Calculated properties

* Tl₂Mg(CO₃)₂ [R3̄]: r2SCAN+rVV10 distance to the next valence band 0.94 eV